Computed values

| Compound | Space group | Theory | Modulus of elasticity in shear [GPa] | Tensile modulus [GPa] |
|---|---|---|---|---|
| Ca8La8Fe8RhSn7O48 | No. 1 | r2SCAN+U | 80 | 208 |
| Mg3N2 (magnesium nitride) | No. 51 | r2SCAN+rVV10 | 69 | 173 |
| Ta4WSi3 | I4/mcm | r2SCAN | 131 | 332 |
| TiBi4 | P4/mcc | r2SCAN+rVV10 | 19 | 48 |
| ScZr | No. 187 | PBEsol | 40 | 103 |
| ZnBeO2 | No. 33 | r2SCAN | 88 | 228 |
| KScS2 | R-3m | r2SCAN+rVV10 | 36 | 89 |
| CdSnGeAsP | No. 1 | r2SCAN | 31 | 78 |